Computed values

Compound, Theory, Remark, Thermodynamic threshold (T = 0 K) [eV]
gas-phase ion-pair formation e⁻ + SiCl3(NEt2) → SiCl2(NEt2)⁺ + Cl⁻ + e⁻, PBE0-D3(BJ)//ωB97X-D3(BJ), not checked against measurements, 7.69